Simulation summary

monoclinic Hf1 N5 Ti2 Zr2 (C2/m) by PET-OMat-S (machine-learned potential) -> shear modulus (Hill average) 139.7 GPa, Young's modulus (Hill average) 350.7 GPa, Poisson's ratio (Hill average) 0.255
ScInAlN3 (P3m1) by PET-MAD-S 1.6 (machine-learned potential) -> shear modulus (Hill average) 134.4 GPa, Young's modulus (Hill average) 334.4 GPa, elastic constant C11 418.7 GPa, elastic constant C12 139.5 GPa, elastic constant C13 94.74 GPa, elastic constant C33 462.0 GPa
Ga4AlIn3O12 (R3) by MACE-MPA-0 (machine-learned potential) -> shear modulus (Hill average) 74.86 GPa, Young's modulus (Hill average) 197.0 GPa, highest zone-centre vibration of the computed cell 634.5 cm⁻¹, energy of mixing from GaAlO3 and GaInO3 in the R-3 structure 25.37 meV/atom, Poisson's ratio (Hill average) 0.316, longitudinal speed of sound in a polycrystal 6.604 km/s
hexagonal Ca1 Pd3 Zn2 (P6/mmm) by PET-OMat-S (machine-learned potential) -> shear modulus (Hill average) 43.06 GPa, Young's modulus (Hill average) 112.1 GPa, elastic constant C11 138.6 GPa, elastic constant C12 59.21 GPa, elastic constant C13 69.39 GPa, elastic constant C33 186.7 GPa
cubic S3 Se1 Zn4 (P-43m) by MACE-MPA-0 (machine-learned potential) -> shear modulus (Hill average) 29.72 GPa, Young's modulus (Hill average) 77.70 GPa, elastic constant C11 89.49 GPa, elastic constant C12 55.94 GPa, elastic constant C44 43.58 GPa, Poisson's ratio (Hill average) 0.307
fcc Ag by MACE-MPA-0 (machine-learned potential) -> shear modulus (Hill average) 26.23 GPa, Young's modulus (Hill average) 71.14 GPa, elastic constant C11 100.3 GPa, elastic constant C12 73.50 GPa, elastic constant C44 40.98 GPa, Poisson's ratio (Hill average) 0.356; vs observed: shear modulus = 27 GPa, Young's modulus = 83 GPa (polycrystal, annealed, commercial purity), C11 = 124 GPa (single crystal, 300 K), C12 = 93 GPa (single crystal, 300 K), C44 = 46 GPa (fcc, single crystal), Poisson's ratio = 0.37 (fcc)
tetragonal As1 Nb2 O10 P1 (P-4m2) by DFT (PBE) -> shear modulus (Hill average) 46.20 GPa, Young's modulus (Hill average) 116.1 GPa, highest zone-centre vibration of the computed cell 1040 cm⁻¹
orthorhombic La2 S3 Sc1 (Immm) by SevenNet-l3i5 (machine-learned potential) -> shear modulus (Hill average) 33.73 GPa, Young's modulus (Hill average) 89.89 GPa, highest zone-centre vibration of the computed cell 289.3 cm⁻¹, energy of mixing from LaS and ScS in the Fm-3m structure 42.57 meV/atom, Poisson's ratio (Hill average) 0.333, longitudinal speed of sound in a polycrystal 5.136 km/s
GeSiS3O (P1) by MACE-MPA-0 (machine-learned potential) -> shear modulus (Hill average) 16.41 GPa, Young's modulus (Hill average) 40.49 GPa, highest zone-centre vibration of the computed cell 807.2 cm⁻¹, energy of mixing from GeSiO4 and GeSiS4 in the I-4 structure 78.41 meV/atom, Poisson's ratio (Hill average) 0.234, longitudinal speed of sound in a polycrystal 4.233 km/s
cubic Cd1 Mg3 O4 (Pm-3m) by DFT (PBE) -> shear modulus (Hill average) 84.00 GPa, Young's modulus (Hill average) 210.8 GPa, energy of mixing from CdO and MgO in the Fm-3m structure 133.5 meV/atom, Poisson's ratio (Hill average) 0.255, longitudinal speed of sound in a polycrystal 7.352 km/s, transverse speed of sound in a polycrystal 4.216 km/s
InGa2AlP3Sb (Pm) by MACE-MPA-0+D3(BJ) (machine-learned potential) -> shear modulus (Hill average) 29.07 GPa, Young's modulus (Hill average) 76.85 GPa, highest zone-centre vibration of the computed cell 421.3 cm⁻¹, energy of mixing from In3AlP3Sb and Ga3AlP3Sb in the R3m structure 21.02 meV/atom, Poisson's ratio (Hill average) 0.322, Vickers hardness (empirical estimate) 4.389 GPa
monoclinic Bi4 S5 Sb4 Se1 Te6 (Pm) by PET-OMAD-S+D3(BJ) (machine-learned potential) -> shear modulus (Hill average) 22.24 GPa, Young's modulus (Hill average) 57.77 GPa, highest zone-centre vibration of the computed cell 248.6 cm⁻¹, energy of mixing from Bi2Sb2S3Te3 and Bi2Sb2Se3Te3 in the R3m structure 2.464 meV/atom, Poisson's ratio (Hill average) 0.299
trigonal B6 N3 P2 Sb1 (P31m) by PET-OMAD-S (machine-learned potential) -> shear modulus (Hill average) 101.2 GPa, Young's modulus (Hill average) 258.4 GPa, highest zone-centre vibration of the computed cell 941.0 cm⁻¹
orthorhombic Au1 Ta2 Zr1 (Ama2) by EAM (force field) -> shear modulus (Hill average) 45.73 GPa, Young's modulus (Hill average) 125.2 GPa, highest zone-centre vibration of the computed cell 249.6 cm⁻¹, energy of mixing from Zr3Au and Ta3Au in the Pm-3n structure -57.60 meV/atom
trigonal Al2 As1 Sb1 (P3m1) by DFT (PBEsol) -> shear modulus (Hill average) 31.91 GPa, Young's modulus (Hill average) 81.48 GPa, elastic constant C11 106.9 GPa, elastic constant C12 41.26 GPa, elastic constant C13 31.13 GPa, elastic constant C33 126.5 GPa
Ga2Al2As3Sb (Pmm2) by PET-OMAD-S (machine-learned potential) -> shear modulus (Hill average) 34.52 GPa, Young's modulus (Hill average) 87.03 GPa, Poisson's ratio (Hill average) 0.261, Vickers hardness (empirical estimate) 5.213 GPa, longitudinal speed of sound in a polycrystal 4.800 km/s, transverse speed of sound in a polycrystal 2.731 km/s
monoclinic Al1 Cu2 In1 O4 (C2/m) by MACE-MPA-0+D3(BJ) (machine-learned potential) -> shear modulus (Hill average) 50.60 GPa, Young's modulus (Hill average) 136.2 GPa, Poisson's ratio (Hill average) 0.346, longitudinal speed of sound in a polycrystal 6.115 km/s, transverse speed of sound in a polycrystal 2.967 km/s, elastic Debye temperature 433.3 K
rhombohedral In1 O4 Sc1 Zn1 (R3m) by SevenNet-0 (machine-learned potential) -> shear modulus (Hill average) 48.39 GPa, Young's modulus (Hill average) 130.8 GPa, elastic constant C11 235.5 GPa, elastic constant C12 148.2 GPa, elastic constant C13 91.92 GPa, elastic constant C33 202.3 GPa
monoclinic Bi5 Sb3 Se3 Te3 (Cm) by PET-OMAD-S+D3(BJ) (machine-learned potential) -> shear modulus (Hill average) 17.64 GPa, Young's modulus (Hill average) 47.30 GPa, highest zone-centre vibration of the computed cell 161.9 cm⁻¹, energy of mixing from Bi8Te3Se3 and Sb8Te3Se3 in the C2/m structure 13.22 meV/atom
Mn3Co3Sn2 (Amm2) by MACE-MPA-0 (machine-learned potential) -> shear modulus (Hill average) 50.03 GPa, Young's modulus (Hill average) 129.2 GPa
triclinic C7 Si5 (P1) by PET-MAD-S 1.6 (machine-learned potential) -> shear modulus (Hill average) 148.1 GPa, Young's modulus (Hill average) 356.4 GPa, highest zone-centre vibration of the computed cell 1037 cm⁻¹, energy of mixing from Si and C in the P43212 structure 126.4 meV/atom, Poisson's ratio (Hill average) 0.203, longitudinal speed of sound in a polycrystal 10.91 km/s
monoclinic Nb1 O8 Sc2 Ta1 (P2) by MACE-MPA-0 (machine-learned potential) -> shear modulus (Hill average) 65.41 GPa, Young's modulus (Hill average) 173.0 GPa
zinc-blende SiGe by PET-OMat-S (machine-learned potential) -> shear modulus (Hill average) 53.19 GPa, Young's modulus (Hill average) 128.2 GPa, elastic constant C11 125.0 GPa, elastic constant C12 46.10 GPa, elastic constant C44 64.97 GPa, Poisson's ratio (Hill average) 0.205
Pt2Ni2Pd (Cm) by PET-OMat-S (machine-learned potential) -> shear modulus (Hill average) 68.14 GPa, Young's modulus (Hill average) 183.8 GPa, highest zone-centre vibration of the computed cell 216.3 cm⁻¹, energy of mixing from Pt2Ni3 and Pt2Pd3 in the C2/m structure 20.96 meV/atom, Poisson's ratio (Hill average) 0.349, longitudinal speed of sound in a polycrystal 4.454 km/s